Computed values

[r2SCAN with independent particles and G0W0's gap, at 589 nm] WMg₆O₈ (Cmmm): birefringence at 589 nm (if below the direct band gap) = 0.363, refractive index at 589 nm (for photon energies below the direct gap) = 1.94
[GGA-PBEsol] Nb₂TiHfC₂N₂ (P4/mmm): crystal density = 8.95 g/cm3, signed distance to the hull of all other phases (positive above) = 56 meV per atom, density of states at the Fermi level = 0.37 per eV per atom